r²SCAN predicts that tetragonal Pt₃Tl₄Bi₂ (I4/mcm, No. 140) has a rigidity modulus of 21 GPa and an elastic modulus (E) of 59 GPa.
r²SCAN predicts that hexagonal GdScB₄ (P6/mmm, No. 191) has a rigidity modulus of 166.3 GPa and an elastic modulus (E) of 379 GPa.
r²SCAN predicts that tetragonal Ta₂CoNi₂ (I4/mmm, No. 139) has a rigidity modulus of 76 GPa and an elastic modulus (E) of 206 GPa.
r²SCAN+rVV10 gives tetragonal ordered Sr₀.₅Ca₀.₅CrO₂ (P4/mmm, No. 123) a rigidity modulus of 90 GPa and an elastic modulus (E) of 219 GPa.
r²SCAN+rVV10 gives monoclinic Nd₂TiNb₂O₁₀ (P2₁/c, No. 14) a rigidity modulus of 62 GPa and an elastic modulus (E) of 167 GPa.
GGA-PBE predicts that rhombohedral NaN₃ has a rigidity modulus of 7 GPa and an elastic modulus (E) of 19 GPa.
r²SCAN gives RhAgCd2H2 (P4/mmm) a rigidity modulus of 35 GPa and an elastic modulus (E) of 95 GPa.
r²SCAN gives monoclinic ThCoAl (C2/m, No. 12) a rigidity modulus of 52 GPa and an elastic modulus (E) of 132 GPa.
r²SCAN gives orthorhombic SrI₂ (Pnma, No. 62) a rigidity modulus of 7 GPa and an elastic modulus (E) of 19 GPa.
r²SCAN+rVV10 gives CdNb2O6 (C2/m) a rigidity modulus of 50 GPa and an elastic modulus (E) of 131 GPa.
r²SCAN gives pyrite-type PbO2 (Pa-3) a rigidity modulus of 65 GPa and an elastic modulus (E) of 172 GPa.
r²SCAN predicts that tetragonal ordered Ba₀.₅Sr₀.₅Ru₂As₂ (P4/mmm, No. 123) has a rigidity modulus of 42 GPa and an elastic modulus (E) of 109 GPa.